Ba<sub>2</sub>ZrTiO<sub>6</sub> [Pmm2, No. 25], starting from the Pm structure | PBE (remark: doubtful: it includes the strain energy of another functional's geometry) | total-energy difference E − E_Pmm2 -0.05 meV atom⁻¹
Pb2ZrTiO6 [R3m] | PBE+U (remark: doubtful: it includes the strain energy of another functional's geometry) | total-energy difference E − E_Pmm2 -7.84 meV atom⁻¹
ordered PbS<sub>0.25</sub>Se<sub>0.75</sub> [Pmm2, No. 25], starting from the Pm structure | MS2 (remark: doubtful: it includes the strain energy of another functional's geometry) | total-energy difference E − E_Pmm2 0.01 meV atom⁻¹
ditantalum pentoxide [Pbam, No. 55] | AM05 (remark: doubtful: it includes the strain energy of another functional's geometry) | total-energy difference E − E_Pmm2 26.91 meV atom⁻¹
rock-salt carborundum [Fm-3m, No. 225] | non-SCC DFTB (tight binding) (remark: doubtful: it includes the strain energy of another functional's geometry) | total-energy difference E − E_Pmm2 958.1 meV atom⁻¹
BaSrZr<sub>2</sub>O<sub>6</sub> [P4/mmm, No. 123] | SevenNet-l3i5 (machine-learned potential) | total-energy difference E − E_Pmm2 1.27 meV atom⁻¹
Sr<sub>2</sub>ZrSnO<sub>6</sub> [P4mm, No. 99] | rigid-ion Morse (force field) | total-energy difference E − E_Pmm2 0.00 meV atom⁻¹
TiMo [Pm-3m] | LDA (remark: doubtful: it includes the strain energy of another functional's geometry) | total-energy difference E − E_Pmm2 37.97 meV atom⁻¹
MgZnO2 [P3m1] | PBEsol | total-energy difference E − E_Pmm2 4.80 meV atom⁻¹